formula, symmetry, case, theory, remark, result
a-Si3N4 with 4.3 NH2/nm² and 4.3 NH/nm², -, "RuO4 adsorbed on a full inhibitor layer of pivalic acid (bound by tBuCOOH + NH2* → C5H9O2* + NH3; 3.4 per nm²), 1.16 nm² cell, gas at 10 Pa", transition-state theory on optB88-vdW//r²SCAN+rVV10, not checked against measurements; its electronic state is in doubt; one patch of a glass that a learned potential made; the slab has a lower form; with estimated vibrations, "log10 of the equilibrium site occupancy (fraction of sites) by the intact molecule at 250 °C, neglecting reactions -8.1"
Ag_4 cluster on Ru(0001) with a 1/4 ML (2×2) O overlayer in hcp hollow sites, -, unreacted with the surface, r²SCAN+rVV10, this method missed its lab check; the slab's magnetism may be an artefact, energy of the heaped or upright form less the flat-lying form 0.28 eV
the gas-phase dissociative electron attachment e⁻ + VO(OH) → VO + OH⁻, -, -, r²SCAN-D4//ωB97X-D3(BJ), not checked against measurements, 0 K thermochemical limit for the reaction 2.64 eV
6-atom Rh cluster on α-cristobalite SiO2(101) at 4.9 Cl nm⁻², -, "lowest form found, unreacted with the surface", HSE06+D3(BJ)//r²SCAN+rVV10, the same calculation in r2SCAN+rVV10 missed its lab check; may include a change of the surface itself; an atom lies within the surface; rests on an intact structure that is metastable against reacting with the surface, "E_b/n relative to isolated adatoms (positive = attractive) 1.32 eV; per-atom atomization energy of the supported cluster, to free atoms and the bare surface 2.55 eV; energy required to break up into separate 4- and 2-atom clusters on the surface 3.14 eV"
amorphous HfAl2O5 network, -, "reaction Al-O + NH3 → Al-NH2 + H-O of one molecule with one Al-O bond, at the bond with the lowest transition state found", r²SCAN+rVV10, "barely checked against measurements; a learned potential made the glass; probably about 0.2 eV too low, to judge by coupled cluster on molecules; the search is unsure in glasses with a metal; includes the molecule's move from another atom, where it may react more easily", activation energy relative to the molecule's lowest-energy state next to the bond 0.32 eV
gaseous GeCl2Br2⁻, -, "doublet, anion of: dibromodichlorogermane", ωB97X-D3(BJ), -, center–ligand internuclear distance R(Ge–Cl) 2.213 Å; center–ligand internuclear distance R(Ge–Br) 2.513 Å; θ(Br–Ge–Br) 145 degrees; Br–Ge–Cl angle 101 degrees; θ(Cl–Ge–Cl) 101 degrees
the gas-phase dissociative ionization e⁻ + AlMe(SMe) → AlMe + SMe⁺ + 2 e⁻, -, -, B2GP-PLYP-D3(BJ)//ωB97X-D3(BJ), not checked against measurements, 0 K thermochemical limit for the reaction 11.48 eV
"Cu2O(100) with a bridging OH density of 5.6 nm⁻², as a model of the native oxide on Cu", -, "reaction AlMe3 → C3H8Al* + H* (by C-H scission; AlMe3 = trimethylaluminium), 1.43 nm² cell, gas at 10 Pa", transition-state theory on optB88-vdW//r²SCAN+rVV10, "r2SCAN+rVV10 missed its lab check on sticking probabilities; a by-product's leaving isn't counted; a lower path may exist; the product can fall back, so it assumes a further step that takes 1 s; with estimated vibrations", "log10(r_net / s⁻¹) per site at 150 °C, competing reactions neglected -5.9; log10(r_net / s⁻¹) per site at 250 °C, competing reactions neglected -6.6; log10(r_net / s⁻¹) per site at 350 °C, competing reactions neglected -7.8; log10(r_net / s⁻¹) per site at 450 °C, competing reactions neglected -8.7"
"(Ca, Ta)-codoped w-AlN with Ca on 4.17% and Ta on 2.08% of cation sites", -, "stress-free, one quasi-random Al45Ca2TaN48 cell, single domain", r²SCAN+rVV10, not checked against measurements, "e33 piezoelectric coefficient 1.60 C m⁻²; e31 piezoelectric coefficient -0.60 C m⁻²; e15 piezoelectric coefficient -0.33 C m⁻²; effective piezoelectric stress coefficient e31,f of a clamped film -1.14 C m⁻²"
O vacancy occupied by two H in amorphous In-Ga oxide with In:Ga = 1:5, -, -, DD-PBE0, a learned potential made the glass; not checked against measurements, "standard deviation among sites of the thermodynamic charge transition level (+2/0) 0.23 eV; standard deviation among sites of the charge-state transition level (+2/0), after any energetically downhill hop in either charge state 0.25 eV"
clean Ge(001)-2×1, -, "reaction 2 Sb (top layer) → Sb2(g) + a dimer vacancy (desorption of a group V dimer) at the two atoms of one dimer (bare Sb and bare Sb), 2.56 nm² cell", r²SCAN+rVV10, not checked against measurements, energy of reaction to the separated products 5.36 eV
"SiO2 etching by aqueous HF2⁻ plus NH4⁺ (cluster Si(OH)F2-OSiH3, Si-O bond broken)", -, "3 further explicit waters, etchant at 1 mol/L, its parts already together, associative path", r²SCAN-D4/SMD//B3LYP-D4, this method missed its lab check, "reactant-complex free energy at 25 °C, referenced to the free reactants 12.9 kJ/mol; free energy of the Si–F bond-forming transition state TS1 relative to the isolated reactants at 25 °C 22.0 kJ/mol; relative Gibbs energy of intermediate 1 (adduct, 25 °C, separated reactants = 0) -10.8 kJ/mol; TS2 free energy at 25 °C referenced to infinitely separated reactants (Si-F bond forming, 3 H transfers) 26.0 kJ/mol; Gibbs free energy change from the separated reactants to the second intermediate, an adduct, at 25 °C -23.8 kJ/mol; relative Gibbs energy of intermediate 3 (adduct, 25 °C, separated reactants = 0) 3.2 kJ/mol"
Σ5 [001] (430)/(100) asymmetrical tilt grain boundary in face-centered cubic silver, -, -, RPBE, the same calculation in r2SCAN missed its lab check, "grain-boundary energy, γ_GB 0.434 J/m²"
gas-phase DI channel e⁻ + SiClBr2 → 2e⁻ + SiClBr⁺ + Br, -, -, PBE0-D3(BJ)//ωB97X-D3(BJ), not checked against measurements, 0 K thermochemical limit for the reaction 11.62 eV
"Cl_Ti in Ti5Si3(0001) (Si/Ti-terminated, site depth 0.2 Å)", -, Cl relaxes off the site, BEEF-vdW on rescaled rev-vdW-DF2 geometries, the same calculation in rev-vdW-DF2 missed its lab check on pure metals; reference state: not fully relaxed, "impurity segregation energy, E(this site) − E(same site type 5.1 Å deep) -2.79 eV"
transition state in the aqueous cleavage of the Ga-Sb bond of GaCl2(H2O)-SbH2 (a cluster model of GaSb) by OH⁻, -, "3 further explicit waters, etchant at 1 mol/L, hydrolysis; at this point: Ga-O forms, Ga-Sb breaks and 2 H transfers", B3LYP-D4/C-PCM, -, gallium–antimony separation along the bond to the leaving group 2.670 Å; imaginary frequency (absolute value) 1226 1/cm; internuclear distance of the nascent Ga–O bond 2.053 Å; attack angle relative to the bond to the leaving group 84 degrees
substitutional F atom in the top layer of Cu(111), -, F relaxes off the site, rev-vdW-DF2, -, h_F above the clean-surface top atomic plane 1.41 Å; off-site displacement of F 2.25 Å; minimum F–Cu interatomic distance 1.96 Å; partial charge on F from Bader analysis -0.68 e; max. host atom displacement 0.07 Å
one gallium atom on an unsupported 1H-phase WS2 monolayer with one sulfur vacancy on the upper side, -, "where it lands from above, in a periodic sheet of 80 atoms", r²SCAN+rVV10, -, E_HOMO − E_vac (atom side) -5.09 eV; lowest unoccupied molecular orbital (LUMO) energy with respect to the vacuum on the atom's side of the sheet -4.56 eV
amorphous In-Zn oxide (In:Zn = 1:1), -, "O atom (bonded to 2 In and 2 Zn; 3.93 Å from the defect) at interstitial H (charge +1; as a hydroxyl; nearest metals In at 2.5 Å, In at 2.6 Å, In at 2.9 Å, In at 3.2 Å and Zn at 3.2 Å)", LAK on r²SCAN geometries, "such values missed their lab check; a learned potential made the glass; includes a lasting rearrangement of the glass; the sign means little, as η is near 1", ¹⁷O quadrupole coupling constant (C_Q) -1.41 MHz
ferroelectric orthorhombic hafnium oxide, -, "C–H defect pair (C_O–H_i), charge -1, at a 4-fold site of O, C1 symmetry, local vibrational mode: the 2nd highest of 3, a bend or wag of H across its bond to C", RPBE at r²SCAN's lattice, -, harmonic vibrational frequency 1017 1/cm
t-HfO2:La (P42/nmc) with 6.25% La on the cation sublattice and 1.56% charge-compensating V_O on the O sublattice, -, "clamped to the polar phase's (111) plane at -3% biaxial strain, in its own lowest orientation, one quasi-random Hf30La2O63 cell", PBEsol, "the same calculation in r2SCAN+rVV10 missed its lab check; the tetragonal cell is distorted, and is tetragonal only on average", "⟨ε^S⟩, static relative permittivity 34.7; static κ normal to the film at fixed strain, fourfold axis about 55° off the film normal 44.7; lowest eigenvalue of the clamped static dielectric tensor 27.0; second-largest principal static permittivity at constant strain 28.0; highest principal static relative permittivity at constant strain 49.0"
H/Si(100)-(2×1) (1 H on each dimer atom), -, "ordered monolayer of the alkene C13H26 (Si-H* + R-CH=CH2 → Si-CH2CH2R*, R = undecyl), 3.38 molecules per nm², 2 per cell", rev-vdW-DF2, -, n(gauche) for the tail bonds 0 per cell; mean number of surface anchoring bonds 1 per molecule; bond length ⟨r(C_mol–Si_surf)⟩ 1.92 Å
bixbyite In2O3, Ia-3, "N on O's site next to W on In's site, charge +2, on the In site with 6 O at 2.13 to 2.23 Å, atom: N with 1 W at 1.80 Å and 3 In at 2.32 to 2.39 Å, part of the defect", r²SCAN, -, ground-state Bader charge of N -1.34 e
subsurface interstitial F under the Al-terminated γ-TiAl(110) surface, -, "indices of the four-atom cell, 1.5 F atoms/nm², most stable site up to 2.15 Å deep", RPBE on rescaled rev-vdW-DF2 geometries, the same calculation in rev-vdW-DF2 missed its lab check on pure metals, absorption energy of fluorine with respect to gaseous HF minus half a molecule of H2 (negative values are exothermic) 1.13 eV; relative energy vs. surface F 2.40 eV
a free-standing (11-20) film of 10 cation layers cut from wurtzite (P63mc) ZnO, -, with 1 × (O added as a peroxide) on each face per 29 Å² cell, one-shot HSE06 on r²SCAN+rVV10 orbitals and geometries, this method missed its lab check; the k-mesh can miss a band edge, mean bulk-based ionization potential (IP) of the top and bottom surfaces 7.75 eV
Co, P63/mmc, "free-standing 0.43 nm thick (10-10) film, 4 atomic layers, both faces Co-terminated and cut 0.71 Å above the next layer, 300 K, current along [1-210]", PBEsol, not checked against measurements, G_ball/W (ΔE_F = -0.2 eV) 8.18 G₀/nm; G_ball/W (ΔE_F = -0.1 eV) 7.87 G₀/nm; G_ball/W (ΔE_F = +0.1 eV) 8.51 G₀/nm; G_ball/W (ΔE_F = +0.2 eV) 8.25 G₀/nm
the reaction WCl5(g) → W(s) + 5/2 Cl2(g), -, -, r²SCAN+rVV10//rev-vdW-DF2, "this method missed its lab check, putting depositions too far uphill", reaction energy without zero-point or thermal corrections 5.56 eV; reaction free energy at 200 °C with each gas at 1 bar 4.68 eV; reaction free energy at 300 °C with each gas at 1 bar 4.51 eV; reaction free energy at 400 °C with each gas at 1 bar 4.34 eV
reaction Si2H6* → 2 SiH3* on Si-terminated hexagonal MoSi2(10-11), -, -, harmonic transition-state theory on rev-vdW-DF2, this method missed its lab check on barriers; the saddle is mainly another motion than the bond's breaking, "log10 of the forward rate coefficient in s⁻¹ at 200 °C 3.4; log10 of the forward rate coefficient in s⁻¹ at 300 °C 4.8; log10 of the forward rate coefficient in s⁻¹ at 400 °C 5.8; log10 of the reverse reaction rate per site in s⁻¹ at unit coverages and 300 °C -4.9; log10 γ at 300 °C, γ = reaction probability per gas-surface collision -6.9"
reaction AlH3(N(CH3)3)* → AlH2(N(CH3)3)* + H* on Mo(110) precovered with 5.3 Br per nm², -, 1.12 nm² cell, RPBE//rev-vdW-DF2, "the layer rearranges into a higher form than its reference, and a lower one may exist", "apparent activation barrier, referenced to the gas-phase reactant -1.31 eV; change in transition-state energy from the clean surface, with both energies relative to the gas 1.20 eV"
amorphous oxide of In and Zn in the atomic ratio 1:3, -, "Zn atom (bonded to 4 O; 3.85 Å from the defect) at an O vacancy holding two H (charge 0; as two H on metals; the missing O was bonded to 1 In and 3 Zn; nearest metals Zn at 1.9 Å, Zn at 2.1 Å, Zn at 2.2 Å, In at 2.3 Å and Zn at 3.0 Å)", HSE06 on r²SCAN geometries, such values missed their lab check; a learned potential made the glass, ⁶⁷Zn C_Q 25.2 MHz
Cl/Ge(100)-(2×1) with Cl-Ge-Ge-Cl dimers, -, "etch step (*Ge)2(*GeCl)GeCl + MeOH(g) → (*Ge)2(*GeCl)Ge(OCH3) + HCl(g) (MeOH replacing Cl), 1.28 nm² cell", r²SCAN+rVV10, -, post-reaction outward dipole of the simulation cell minus that of the pre-reaction surface (any gas-phase product excluded) 0.17 e Å
non-crystalline In–Ga–Zn oxide with [In]:[Ga]:[Zn] = 10:1:1, -, "O atom (bonded to 3 In and 1 Zn; 2.78 Å from the defect) at an O vacancy (charge 0; the missing O was bonded to 2 In and 1 Ga; nearest metals In at 1.7 Å, In at 1.8 Å, Ga at 2.2 Å, In at 3.6 Å and Zn at 3.8 Å)", HSE06 on r²SCAN geometries, such values missed their lab check; a learned potential made the glass; it may ionize in a larger cell, ¹⁷O quadrupole coupling constant (C_Q) 1.81 MHz